First-principles data

At the r2SCAN+rVV10 with HSE06 band edges level, the chalcopyrite CuAlTe2(110)/cation-ordered rock-salt Li3NbO4(110) heterojunction shows a VBM of CuAlTe2 relative to Li3NbO4 of 3.99 eV and a CBM of CuAlTe2 relative to Li3NbO4 of 0.622 eV.